First-principles data

formula	system	method	remark	result
amorphous SiO2 with a surface OH density of 4.1 nm⁻²	reaction O-H* + GaMe3 → O-GaMe2* + CH4 (first ligand exchange), slab area 1.45 nm² per cell	transition-state theory on rev-vdW-DF2//r²SCAN+rVV10	r2SCAN+rVV10 missed its lab check on barriers; one patch of a glass that a learned potential made	log10 k for the surface reaction of the adsorbed reactant (k in s⁻¹, 400 °C) 11.4
(111) surface of silicon with every outermost atom terminated by a single hydrogen atom	etch step (*Si)3SiH + I(g) → (*Si)3Si• + HI(g) (I• taking H), supercell cross-section 1.15 nm²	transition-state theory on rev-vdW-DF2//r²SCAN+rVV10	r2SCAN+rVV10 missed its lab check on barriers; semilocal DFT tends to lower or remove radicals' barriers; the products lie above the transition state; the saddle may be that of another motion	log₁₀ of the surface reaction rate constant k (s⁻¹) from the adsorbed state at 25 °C 6.4; log₁₀ of the surface reaction rate constant k (s⁻¹) from the adsorbed state at 250 °C 9.8; log₁₀ of the surface reaction rate constant k (s⁻¹) from the adsorbed state at 600 °C 11.6
H/Si0.5Ge0.5(100)-(2×1) with 1 H on every dimer atom	reaction Si-H* + ZrCl4 → Si-ZrCl3* + HCl (ligand exchange on a hydrogen-ended surface), periodic surface cell, 1.22 nm²	transition-state theory on HSE06-D3(BJ)//r²SCAN+rVV10	not checked against measurements; one random arrangement of the alloy; the products lie above the transition state	log10 k (s⁻¹) for barrier crossing from the adsorbed state, 300 °C -0.1; log10 k (s⁻¹) for barrier crossing from the adsorbed state, 400 °C 1.9